Simulation summary

[SevenNet-l3i5 (machine-learned potential)] Sc3CuCd3Si2 in P-62m: bulk modulus B = 93 GPa
[EAM (force field)] AgCu2 in P3112: bulk modulus B = 138 GPa
[r2SCAN] Sr2Ni4Mg5Zn in Cmmm: bulk modulus B = 54 GPa
[MACE-MPA-0+D3(BJ) (machine-learned potential)] Cu4Sb4Se3STe4 in Pm: bulk modulus B = 45 GPa
[PBEsol] BaSn5Te6 in C2/m: bulk modulus B = 43 GPa
[PET-OMat-S (machine-learned potential)] TaNi4Al5 in P4/mmm: bulk modulus B = 158 GPa
[PET-OMat-S (machine-learned potential)] Co2NiGa3 in P4/mmm: bulk modulus B = 163 GPa
[PET-OMAD-S (machine-learned potential)] MoRh5Ga4 in P4/mmm: bulk modulus B = 206 GPa
[PBEsol] GaAl3As3Sb in Amm2: bulk modulus B = 65 GPa
[PET-MAD-S 1.6 (machine-learned potential)] Fr2ThI6 in P-3m1: bulk modulus B = 6 GPa
[SevenNet-0 (machine-learned potential)] TaTiNi10 in C2/m: bulk modulus B = 217 GPa
[PET-OMAD-S (machine-learned potential)] MgLaPt4Al2 in R-3m: bulk modulus B = 124 GPa
[GFN1-xTB (tight binding)] Al7P3As4 in Cm: bulk modulus B = 69 GPa
[SevenNet-l3i5 (machine-learned potential)] Ti4C3S in P63/mmc: bulk modulus B = 209 GPa
[MACE-MPA-0 (machine-learned potential)] MgZnHfO4 in Cm: bulk modulus B = 144 GPa
[MACE-MPA-0 (machine-learned potential)] ZnCdSn2As4 in P1: bulk modulus B = 54 GPa
[MACE-MPA-0 (machine-learned potential)] MgCd3Ta2Pd18 in I4mm: bulk modulus B = 143 GPa
[PET-OMat-S+D3(BJ) (machine-learned potential)] NbIrCuAl in F-43m: bulk modulus B = 214 GPa
[PET-OMAD-S (machine-learned potential)] ZrIrGa2 in Cmcm: bulk modulus B = 151 GPa
[PET-OMat-S (machine-learned potential)] TaTi3Mo5 in Cm: bulk modulus B = 180 GPa
[PET-MAD-S 1.6 (machine-learned potential)] Ca2Zn3 in Immm: bulk modulus B = 42 GPa
[N12] MgAgInSe3 in Cm: bulk modulus B = 47 GPa
[PET-OMat-S (machine-learned potential)] NiAg8 in I4/mmm: bulk modulus B = 96 GPa
[HSE06] Ti4Rh4AsP3 in P-43m: bulk modulus B = 192 GPa